| compound | symmetry | case | observed | theory | remark | mean electron effective mass [m_e] |
|---|---|---|---|---|---|---|
| baddeleyite-type TiO2 | P21/c, monoclinic | - | TiO2 (anatase, I41/amd): electron mass 1 m_e (single crystal) | GLLB-SC | doubtful | 2.32 |
| PbTiO3 | Amm2 | - | - | PBEsol | - | 0.81 |
| cubic perovskite PbSnO3 | - | -2% uniaxial strain along [001] | - | PBEsol | - | 0.25 |
| Se | P3121 | +3% biaxial strain in the (0001) plane | - | PBE+D3(BJ) | - | 0.15 |
| tetragonal ordered Sn0.1Si0.4Ge0.5 | I-4, tetragonal | -1% uniaxial strain along [001] | - | GFN1-xTB (tight binding) | - | 0.33 |
| ordered MgBr1.5Cl0.5 | - | two-dimensional (2D) nanosheet | - | GLLB-SC | - | 0.40 |
| hexagonal GaP | - | -0.8% biaxial strain in the (10-10) plane | unstrained GaP (F-43m): electron mass 0.35 m_e (298 K) | PBE | - | 0.18 |
| orthorhombic Hf3SiO8 | Pmm2, orthorhombic | on the lattice of Hf3TiO8 | - | BLYP | - | 0.52 |
| monoclinic ordered GeS0.25Te0.25Se0.5 | Pm, monoclinic | -0.5% biaxial strain in the (001) plane | - | rVV10 | doubtful: the k-points may have missed a band edge, or a crossing of bands | 0.28 |
| cubic tin nitride (Sn3N4) | I-43d, cubic | - | - | GLLB-SC | - | 0.13 |
| hexagonal NaZnCO3F | P-6m2, hexagonal | at 2 GPa | - | mBJ | - | 0.57 |
| rhombohedral ordered AlP0.6As0.4 | R3m, rhombohedral | +1.5% biaxial strain in the (0001) plane | - | PBEsol | - | 0.32 |
| monoclinic HgIn2As2Br2 | C2, monoclinic | - | - | PBE | - | 0.29 |
| cubic ordered BaZr0.5Ti0.5O3 | Fm-3m, cubic | +1.5% uniaxial strain along [110] | - | r²SCAN | doubtful: the result may have an error that comes from the set-up or the analysis | 0.67 |
| ZrSiC2 | P63mc | - | - | PBE | - | 0.48 |
| rhombohedral lead tin iodide (PbSnI4) | R-3m, rhombohedral | +1.5% biaxial strain in the (0001) plane, other dimensions held | - | rev-vdW-DF2 | - | 0.34 |
| tetragonal tungsten sulfide (WS3) | P4/ncc, tetragonal | - | - | PBEsol | doubtful | 0.39 |
| As2SeS2 | - | two-dimensional (2D) nanosheet, -2% biaxial strain in its plane | - | PBE | - | 1.15 |
| orthorhombic lithium sulfide (Li2S3) | Cmc21, orthorhombic | - | - | PBEsol | - | 0.60 |
| CdZnIn4O8 | F-43m | +0.75% uniaxial strain along [001] | - | PBE | - | 0.16 |
| tetragonal ordered CuAl0.5Ga0.5S2 | I-4, tetragonal | -3% biaxial strain in the (001) plane | - | PBE+D3 | - | 0.18 |
| tetragonal lead zirconium titanium oxide (Pb3ZrTi2O9) | P4mm, tetragonal | +1% uniaxial strain along [001], other dimensions held | - | LDA | - | 0.78 |
| trigonal ordered InSe0.75S0.25 | P3m1, trigonal | - | - | LDA | doubtful: the gap is so narrow that the bands may be inverted | 0.07 |
| monoclinic HfSnGe4Si2O16 | C2/m, monoclinic | +4.5% shear strain between [001] and [010] | - | mBJ | - | 0.38 |